Within DFT (r2SCAN), HfZrZn$_{2}$ in Fm$\bar{3}$m, cubic is found to have a formation energy of -0.28 eV atom⁻¹.

Sr3WO6 in P21/c was studied in the study of doping limits (r2SCAN, against HSE06's band edges), where its E$_{CBM}$ − E$_{pin}$ for n-type doping equals 0.26 eV.

BiNiO(AsO4) in P-1 was studied in r2SCAN+U+rVV10, where its density equals 6.85 g/cm^3 and its energy relative to the most stable decomposition products equals 3 meV per atom.

Within r2SCAN+rVV10, a neutral Ag vacancy in BaAg4Te3 in P4/mmm (Ag-rich) is found to have a ΔE$_{f}$ of 0.12 eV.